DFT results

O<sub>5</sub>TaTe (P1, no. 1) | r2SCAN + spin-orbit coupling | r2SCAN gap with SOC: 2.56 eV